We ran HSE06 on r2SCAN geometries on a Ga atom (neighbours O at 1.83, 1.84 and 1.88 Å; H at 1.56 Å; nearest metal Ga at 2.96 Å; 1.56 Å from the defect) at interstitial H (charge -1; as H on metal; nearest metals Ga at 1.6 Å, Ga at 2.1 Å, Ga at 2.9 Å, Zn at 3.1 Å and Zn at 3.2 Å) in a-GaZnO (Ga:Zn = 2:1) (remark: such values missed their lab check; a learned potential made the glass; usually not the lowest form at this charge; includes a lasting rearrangement of the glass) and found that its quadrupole coupling C_Q of ⁷¹Ga is -14.0 MHz and its field-gradient asymmetry η is 0.42. We ran LAK on r2SCAN geometries on a Ga atom (bonded to 4 O; 3.45 Å from the defect) at an O vacancy holding two H (charge +2; as one H on metal and a hydroxyl; the missing O was bonded to 2 In and 2 Zn; nearest metals Zn at 1.8 Å, In at 2.1 Å, In at 2.4 Å, Zn at 3.0 Å and Ga at 3.4 Å) in amorphous In-Ga-Zn oxide (In:Ga:Zn = 1:1:2) (remark: such values missed their lab check; a learned potential made the glass) and found that its quadrupole coupling C_Q of ⁷¹Ga is 15.6 MHz. We ran HSE06 on r2SCAN geometries on a Ga atom (bonded to 4 O; 3.47 Å from the defect) at an O vacancy holding one H (charge +1; as H on metal; the missing O was bonded to 1 In, 1 Ga and 2 Zn; nearest metals Ga at 1.9 Å, Zn at 2.0 Å, In at 2.1 Å, Zn at 2.6 Å and Ga at 3.5 Å) in a-InGaZnO4 obtained at a quenching rate of 270 K ps⁻¹ (remark: such values missed their lab check; a learned potential made the glass) and found that its quadrupole coupling C_Q of ⁷¹Ga is 19.9 MHz. When a Ga atom (bonded to 5 O at 1.88 to 2.01 Å) (the highest in coupling of 3 such) in amorphous Ga2O3 (defect-free, quenched sample 3) is calculated with LAK on r2SCAN geometries (remark: such values missed their lab check; a learned potential made the glass), the quadrupole coupling C_Q of ⁷¹Ga is 19.1 MHz. We ran LAK on r2SCAN geometries on a Ga atom (bonded to 4 O; 3.24 Å from the defect) at interstitial H (charge -1; as H on metal; nearest metals Ga at 1.6 Å, Ga at 2.5 Å, Ga at 2.5 Å, In at 2.9 Å and Ga at 3.2 Å) in a-InGaO (In:Ga = 1:1) (remark: such values missed their lab check; a learned potential made the glass; usually not the lowest form at this charge; the sign means little, as η is near 1) and found that its quadrupole coupling C_Q of ⁷¹Ga is 30.9 MHz. We ran DFT-r2SCAN on a Ga atom (bonded to 4 O at 1.84 to 1.89 Å) (the lower in coupling of 2 such) in amorphous Ga-Zn oxide (Ga:Zn = 1:1) (defect-free, quenched sample 2) (remark: such values missed their lab check; a learned potential made the glass) and found that its quadrupole coupling C_Q of ⁷¹Ga is -16.5 MHz and its field-gradient asymmetry η is 0.44. When a Ga atom (bonded to 4 O; 3.68 Å from the defect) at an O vacancy holding two H (charge +2; as one H on metal and a hydroxyl; the missing O was bonded to 2 Ga and 1 Zn; nearest metals Ga at 1.8 Å, Ga at 1.9 Å, Zn at 2.3 Å, Zn at 2.7 Å and Zn at 3.6 Å) in a-GaZnO (Ga:Zn = 1:2) is calculated with DFT-r2SCAN (remark: such values missed their lab check; a learned potential made the glass), the quadrupole coupling C_Q of ⁷¹Ga is 14.0 MHz and the field-gradient asymmetry η is 0.82. We ran DFT-r2SCAN on a Ga atom (bonded to 4 O; 3.78 Å from the defect) at an O vacancy (charge +2; the missing O was bonded to 1 Ga and 2 Zn; nearest metals Zn at 1.9 Å, Ga at 2.4 Å, Zn at 2.5 Å, Ga at 2.8 Å and Zn at 3.6 Å) in amorphous In-Ga-Zn oxide (In:Ga:Zn = 1:3:6) (remark: such values missed their lab check; a learned potential made the glass) and found that its quadrupole coupling C_Q of ⁷¹Ga is 16.5 MHz and its field-gradient asymmetry η is 0.55. When a Ga atom (bonded to 4 O; 2.83 Å from the defect) at an O vacancy (charge +2; the missing O was bonded to 3 Ga; nearest metals Ga at 2.5 Å, Ga at 2.6 Å, Ga at 2.8 Å, Zn at 3.5 Å and Ga at 3.6 Å) in amorphous In-Ga-Zn-O (In:Ga:Zn = 1:2:1) is calculated with LAK on r2SCAN geometries (remark: such values missed their lab check; a learned potential made the glass; includes a lasting rearrangement of the glass), the quadrupole coupling C_Q of ⁷¹Ga is 33.3 MHz. We ran DFT-r2SCAN on a Ga atom (bonded to 4 O at 1.83 to 1.87 Å) in amorphous In-Ga-Zn-O (In:Ga:Zn = 2:1:1) (pristine structure from quench run 5) (remark: such values missed their lab check; a learned potential made the glass) and found that its quadrupole coupling C_Q of ⁷¹Ga is 12.2 MHz and its field-gradient asymmetry η is 0.53. When a Ga atom (bonded to 4 O; 3.41 Å from the defect) at interstitial H (charge -1; as a hydroxyl; nearest metals Ga at 2.3 Å, Ga at 2.5 Å, In at 2.7 Å, Ga at 2.9 Å and In at 3.1 Å) in a-InGaO (In:Ga = 1:2) is calculated with HSE06 on r2SCAN geometries (remark: such values missed their lab check; a learned potential made the glass; metals trap two of the electrons, and in HSE06 such forms are almost never as stable as charge +1), the quadrupole coupling C_Q of ⁷¹Ga is 14.3 MHz. We ran LAK on r2SCAN geometries on a Ga atom (bonded to 4 O at 1.79 to 1.94 Å) in amorphous In-Ga-Zn-O (In:Ga:Zn = 4:2:3) (pristine structure from quench run 6) (remark: such values missed their lab check; a learned potential made the glass; the sign means little, as η is near 1) and found that its quadrupole coupling C_Q of ⁷¹Ga is 26.6 MHz. We ran HSE06 on r2SCAN geometries on a Ga atom (bonded to 4 O; to 5 O without the defect; 3.94 Å from the defect) at interstitial H (charge -1; as a hydroxyl; nearest metals Ga at 2.3 Å, Zn at 2.5 Å, Ga at 2.8 Å, Zn at 2.8 Å and Ga at 2.9 Å) in amorphous In-Ga-Zn-O (In:Ga:Zn = 1:3:2) (remark: such values missed their lab check; a learned potential made the glass; metals trap two of the electrons, and in HSE06 such forms are almost never as stable as charge +1) and found that its quadrupole coupling C_Q of ⁷¹Ga is -28.1 MHz. When a Ga atom (bonded to 4 O; 3.12 Å from the defect) at interstitial H (charge -1; as H on metal; nearest metals Zn at 1.6 Å, Ga at 2.6 Å, Ga at 2.7 Å, Ga at 3.1 Å and Ga at 3.1 Å) in amorphous In-Ga-Zn-O (In:Ga:Zn = 2:3:1) is calculated with LAK on r2SCAN geometries (remark: such values missed their lab check; a learned potential made the glass; usually not the lowest form at this charge), the quadrupole coupling C_Q of ⁷¹Ga is -19.8 MHz. When a Ga atom (bonded to 5 O at 1.82 to 2.12 Å) in amorphous In-Ga-Zn oxide (In:Ga:Zn = 3:1:2) (defect-free, quenched sample 1) is calculated with HSE06 on r2SCAN geometries (remark: such values missed their lab check; a learned potential made the glass), the quadrupole coupling C_Q of ⁷¹Ga is -18.4 MHz. When a Ga atom (bonded to 5 O at 1.88 to 2.04 Å) in amorphous In-Ga-Zn oxide (In:Ga:Zn = 2:1:2) (defect-free, quenched sample 1) is calculated with LAK on r2SCAN geometries (remark: such values missed their lab check; a learned potential made the glass), the quadrupole coupling C_Q of ⁷¹Ga is 13.6 MHz. When a Ga atom (bonded to 4 O; 3.21 Å from the defect) at an O vacancy holding two H (charge +2; as one H on metal and a hydroxyl; the missing O was bonded to 3 In; nearest metals In at 1.8 Å, In at 2.3 Å, In at 2.3 Å, In at 3.2 Å and In at 3.6 Å) in amorphous In-Ga-Zn-O (In:Ga:Zn = 10:1:1) is calculated with LAK on r2SCAN geometries (remark: such values missed their lab check; a learned potential made the glass), the quadrupole coupling C_Q of ⁷¹Ga is 12.2 MHz. We ran HSE06 on r2SCAN geometries on a Ga atom (bonded to 5 O; 3.62 Å from the defect) at interstitial H (charge -1; as a hydroxyl; nearest metals In at 2.6 Å, In at 2.6 Å, Zn at 2.7 Å, In at 2.8 Å and In at 2.8 Å) in amorphous In-Ga-Zn-O (In:Ga:Zn = 4:1:1) (remark: such values missed their lab check; a learned potential made the glass; metals trap two of the electrons, and in HSE06 such forms are almost never as stable as charge +1) and found that its quadrupole coupling C_Q of ⁷¹Ga is -14.3 MHz. We ran r2SCAN with semicore states on a Ga atom (bonded to 4 O at 1.85 to 1.88 Å) in amorphous In-Ga-Zn oxide (In:Ga:Zn = 2:2:1) (defect-free, quenched sample 2) (remark: such values missed their lab check; a learned potential made the glass) and found that its quadrupole coupling C_Q of ⁷¹Ga is 17.0 MHz. We ran DFT-r2SCAN on a Ga atom (bonded to 4 O; 2.39 Å from the defect) at interstitial H (charge -1; as H on metal; nearest metals In at 1.8 Å, In at 2.0 Å, Ga at 2.4 Å, In at 2.9 Å and In at 3.5 Å) in amorphous In-Ga oxide (In:Ga = 3:1) (remark: such values missed their lab check; a learned potential made the glass; usually not the lowest form at this charge; includes a lasting rearrangement of the glass) and found that its quadrupole coupling C_Q of ⁷¹Ga is -13.0 MHz and its field-gradient asymmetry η is 0.79. We ran HSE06 on r2SCAN geometries on a Ga atom (bonded to 4 O; 3.00 Å from the defect) at an O vacancy holding one H (charge +1; as H on metal; the missing O was bonded to 1 In and 2 Zn; nearest metals Zn at 1.8 Å, In at 2.0 Å, Zn at 3.0 Å, Zn at 3.1 Å and Ga at 3.1 Å) in amorphous In-Ga-Zn-O (In:Ga:Zn = 1:1:4) (remark: such values missed their lab check; a learned potential made the glass) and found that its quadrupole coupling C_Q of ⁷¹Ga is 22.5 MHz. When a Ga atom (bonded to 4 O at 1.83 to 1.89 Å) in amorphous In-Ga-Zn-O (In:Ga:Zn = 3:2:1) (pristine structure from quench run 2) is calculated with r2SCAN with semicore states (remark: such values missed their lab check; a learned potential made the glass), the quadrupole coupling C_Q of ⁷¹Ga is 10.0 MHz. When a Ga atom (bonded to 4 O; 2.97 Å from the defect) at an O vacancy holding one H (charge +1; as H on metal; the missing O was bonded to 4 Zn; nearest metals Zn at 1.7 Å, Zn at 2.1 Å, Zn at 2.7 Å, Zn at 2.7 Å and Ga at 3.2 Å) in a-GaZnO (Ga:Zn = 1:5) is calculated with LAK on r2SCAN geometries (remark: such values missed their lab check; a learned potential made the glass; the sign means little, as η is near 1), the quadrupole coupling C_Q of ⁷¹Ga is 17.5 MHz. We ran DFT-r2SCAN on a Ga atom (bonded to 4 O; 3.60 Å from the defect) at an O vacancy (charge 0; the missing O was bonded to 3 Ga; nearest metals Ga at 1.4 Å, Ga at 1.5 Å, Ga at 2.3 Å, Ga at 2.7 Å and Ga at 3.4 Å) in a-InGaO (In:Ga = 1:5) (remark: such values missed their lab check; a learned potential made the glass; includes a lasting rearrangement of the glass) and found that its quadrupole coupling C_Q of ⁷¹Ga is -15.3 MHz and its field-gradient asymmetry η is 0.37. We ran LAK on r2SCAN geometries on a Ga atom (bonded to 6 O at 1.87 to 2.28 Å) in amorphous In-Ga-Zn-O (In:Ga:Zn = 1:4:1) (pristine structure from quench run 2) (remark: such values missed their lab check; a learned potential made the glass; the sign means little, as η is near 1) and found that its quadrupole coupling C_Q of ⁷¹Ga is 14.3 MHz.